First-principles data

Task: estimate the MACE-MPA-0 (machine-learned potential) result for Mn2Al (No. 139) (-0.5% biaxial strain in the (110) plane).
Answer: strain-induced change in total energy 0.516 meV atom⁻¹ and average of the two in-plane principal stresses (tension taken as positive) -1.481 GPa

Task: estimate the PET-OMat-S (machine-learned potential) result for TaMnNi5Rh (No. 47) (-1.6% uniaxial strain along [010]).
Answer: strain-induced change in total energy 2.665 meV atom⁻¹ and longitudinal stress in uniaxial tension (+) or compression (−) -4.480 GPa

Task: estimate the DFT (PBEsol) result for PtRhCo8 (No. 83) (+3% biaxial strain in the (001) plane) (remark: doubtful).
Answer: strain-induced change in total energy 14.61 meV atom⁻¹

Q: What does rev-vdW-DF2 give for Sn3Br4I2 (No. 164) (+2% biaxial strain in the (0001) plane, other dimensions held)?
A: The strain-induced change in total energy is 3.231 meV atom⁻¹ and the average of the two in-plane principal stresses (tension taken as positive) is 0.738 GPa.

Q: What does MACE-MPA-0 (machine-learned potential) give for BaSr3O3 (No. 44) (-0.5% biaxial strain in the (001) plane)?
A: The strain-induced change in total energy is 0.153 meV atom⁻¹ and the average of the two in-plane principal stresses (tension taken as positive) is -0.170 GPa.

Q: What does GFN1-xTB (tight binding) give for CdPb4Se5 (No. 139) (-1% biaxial strain in the (110) plane)?
A: The strain-induced change in total energy is 3.512 meV atom⁻¹ and the average of the two in-plane principal stresses (tension taken as positive) is -2.181 GPa.

Q: What does r2SCAN+D3(BJ) give for Kr (P63/mmc) (-1% uniaxial strain along [1-100])?
A: The strain-induced change in total energy is 0.071 meV atom⁻¹ and the longitudinal stress in uniaxial tension (+) or compression (−) is -0.048 GPa.

Task: estimate the r2SCAN meta-GGA result for wurtzite-stannite Cu2ZnGeSe4 (+1.6% biaxial strain in the (100) plane, other dimensions held).
Answer: strain-induced change in total energy 5.167 meV atom⁻¹ and average of the two in-plane principal stresses (tension taken as positive) 2.403 GPa

Q: What does PET-OMat-S (machine-learned potential) give for CaNbVO6 (No. 8) (+4.5% shear strain between [010] and [100])?
A: The strain-induced change in total energy is 3.941 meV atom⁻¹ and the shear stress is 2.061 GPa.

Task: estimate the MACE-MPA-0 (machine-learned potential) result for CsCoCl3 (P63/mmc) (+2.25% biaxial strain in the (0001) plane, other dimensions held).
Answer: strain-induced change in total energy 2.548 meV atom⁻¹ and average of the two in-plane principal stresses (tension taken as positive) 0.584 GPa

Task: estimate the r2SCAN meta-GGA result for CaAg2GeS4 (No. 121) (-1.5% uniaxial strain along [001]).
Answer: strain-induced change in total energy 0.921 meV atom⁻¹ and longitudinal stress in uniaxial tension (+) or compression (−) -0.844 GPa

Task: estimate the PET-OMat-S (machine-learned potential) result for SrCaPb (Pnma) (+2.4% shear strain between [010] and [001]).
Answer: strain-induced change in total energy 1.348 meV atom⁻¹ and shear stress 0.493 GPa